Simulation summary

HSE06 hybrid DFT run on lead cadmium tin selenide Pb2Cd2SnSe5 in #166, (100) surface plane, 10.7 Å thin film finished: surface energy per unit area = 0.40 J/m2
sX-LDA run on RbKMgH4 in I4mm, (100) surface, 8.1 Å film (remark: doubtful: it includes the strain energy of another functional's geometry) finished: surface energy per unit area = 0.41 J/m2
MACE-MPA-0 (machine-learned potential) run on W2RuIr4Cu intermetallic in #156, (11-20) surface plane, 5.5 Å thin film finished: surface energy per unit area = 2.76 J/m2
r2SCAN meta-GGA run on Ca2BN2Cl(001) slab in #62, 9.0 Å thin film finished: surface energy per unit area = 1.80 J/m2
r²SCAN+rVV10 run on Ir3Pt intermetallic in #166, (11-20) surface plane, 6.8 Å thin film (remark: doubtful: it includes the strain energy of another functional's geometry) finished: surface energy per unit area = 3.23 J/m2
r2SCAN meta-GGA run on KUF6 in R-3, (11-20) surface, 7.7 Å film finished: surface energy per unit area = 0.13 J/m2
PET-OMAD-S (machine-learned potential) run on Y6Zn5Al intermetallic in #65, (010) surface plane, 7.5 Å thin film finished: surface energy per unit area = 1.03 J/m2
r²SCAN+rVV10 run on rubidium nickel tribromide(10-10) slab in #194, 18.8 Å thin film (remark: not the ground state) finished: surface energy per unit area = 0.20 J/m2
mBEEF run on NiCu3 in P4/mmm, (110) surface, 5.3 Å film (remark: doubtful: it includes the strain energy of another functional's geometry) finished: surface energy per unit area = 1.70 J/m2
WC run on CsMgBi intermetallic in #129, (100) surface plane, 12.5 Å thin film (remark: doubtful: it includes the strain energy of another functional's geometry) finished: surface energy per unit area = 0.37 J/m2
PET-OMAD-S+D3(BJ) (machine-learned potential) run on InAl2B2As5(11-20) slab in #160, 7.6 Å thin film finished: surface energy per unit area = 0.74 J/m2
r²SCAN+rVV10 run on Ni2AuAgSn4 intermetallic in #12, (010) surface plane, 4.1 Å thin film finished: surface energy per unit area = 1.06 J/m2
optB88-vdW run on scandium hafnium nitride ScHfN in #156, (11-20) surface plane, 4.8 Å thin film (remark: doubtful: it includes the strain energy of another functional's geometry) finished: surface energy per unit area = 2.08 J/m2
HSE06 hybrid DFT run on Cs2UO4 in I4/mmm, (100) surface, 8.7 Å film finished: surface energy per unit area = 0.43 J/m2
r²SCAN+rVV10+SOC run on lanthanum diselenide(001) slab in #14, 12.6 Å thin film (remark: doubtful: it includes the strain energy of another functional's geometry) finished: surface energy per unit area = 0.90 J/m2
DFT-LDA run on potassium lanthanum sulfide(11-20) slab in #166, 4.2 Å thin film (remark: doubtful: it includes the strain energy of another functional's geometry) finished: surface energy per unit area = 0.66 J/m2
r²SCAN+rVV10 run on zirconium cobalt silicide Zr2CoSi2 in #12, (001) surface plane, 8.2 Å thin film finished: surface energy per unit area = 2.27 J/m2
r²SCAN+SOC run on Ru4RhAl5 intermetallic in #83, (101) surface plane, 10.8 Å thin film (remark: doubtful: it includes the strain energy of another functional's geometry) finished: surface energy per unit area = 2.79 J/m2
r2SCAN meta-GGA run on AlB2-type TaB2 in P6/mmm, (10-11) surface, 4.1 Å film finished: surface energy per unit area = 1.92 J/m2
r²SCAN+D3(BJ)-ATM run on SrYSe2F(100) slab in #129, 8.1 Å thin film finished: surface energy per unit area = 0.81 J/m2
DFT (PBEsol) run on Mg2LaPt intermetallic in #63, (010) surface plane, 15.5 Å thin film finished: surface energy per unit area = 0.94 J/m2
MACE-MPA-0 (machine-learned potential) run on tantalum cobalt silicide Ta2Co3Si in #194, (10-10) surface plane, 8.3 Å thin film finished: surface energy per unit area = 2.93 J/m2
HSE06 hybrid DFT run on GaGe2Sb(110) slab in #122, 6.3 Å thin film (remark: doubtful: it includes the strain energy of another functional's geometry) finished: surface energy per unit area = 0.73 J/m2
r2SCAN meta-GGA run on NiBi2 in Pa-3, (110) surface, 6.9 Å film finished: surface energy per unit area = 0.49 J/m2